Within HSE, trigonal Ba3Te2S (P-3m1, no. 164) is found to have an optical dielectric constant of 5.02, a n of 2.24, a birefringence δ of 0.009, a sub-bandgap reflectance of 0.146 and an electronic polarizability αe of 32.3 Å³ per formula unit.
trigonal Sr2CaS3 (P-3m1, no. 164) was studied in r²SCAN and r²SCAN+rVV10, where its optical dielectric constant equals 4.41, its ionic dielectric constant ε_ion equals 5.97, its n equals 2.10, its birefringence δ equals 0.001, its sub-bandgap reflectance equals 0.126 and its electronic polarizability αe equals 19.6 Å³ per formula unit.
trigonal Ba3MgGe2O8 (P-3m1, no. 164) was studied in HSE, where its optical dielectric constant equals 3.33, its n equals 1.83, its birefringence δ equals 0.059, its sub-bandgap reflectance equals 0.085 and its electronic polarizability αe equals 21.9 Å³ per formula unit.
orthorhombic BaCa2MgTe4 (Cmcm, no. 63) was studied in r²SCAN and r²SCAN+rVV10 (remark: has imaginary modes), where its optical dielectric constant equals 5.81, its n equals 2.41, its birefringence δ equals 0.016, its sub-bandgap reflectance equals 0.171, its electronic polarizability αe equals 40.3 Å³ per formula unit and its maximum polar-mode LO frequency ωLO equals 296 1/cm.